At the LDA level, an antimony atom occupying a germanium lattice site (SbGe) (site 1 of 12) in Ge3C [No. 8] (1 in 36) (remark: doubtful: it includes the strain energy of another functional's geometry) shows a substitutional energy of 0.93 eV. According to r2SCAN+rVV10, an antimony atom occupying a sulfur lattice site (SbS) (next to 3 Hf) in HfSnS2Se2 [No. 156] (1 in 8) (remark: doubtful: it includes the strain energy of another functional's geometry) has a substitutional energy of 3.51 eV. According to PBE+D3(BJ), Pb substituting for Al in InAlN2 [R3m] (1 in 7) (remark: doubtful: it includes the strain energy of another functional's geometry) has a substitutional energy of 4.32 eV. According to SevenNet-l3i5 (machine-learned potential), Ni substituting for Co in C15 TiCo2 [Fd-3m] (1 in 16) has a substitutional energy of -0.04 eV.